DFT results

Within DFT-r2SCAN, TaTiC2 (P4/mmm, tetragonal) is found to have a mean Bader basin volume (Ti) of 7.9 Å³, a mean Bader basin volume (Ta) of 10.5 Å³ and a mean Bader basin volume (C) of 12.1 Å³.

Within DFT-r2SCAN, GaZn2Ir4Zr (P4/mmm, tetragonal) is found to have a mean Bader charge (Zr) of 1.82 e, a mean Bader charge (Ir) of -0.93 e, a mean Bader charge (Zn) of 0.55 e and a mean Bader charge (Ga) of 0.83 e.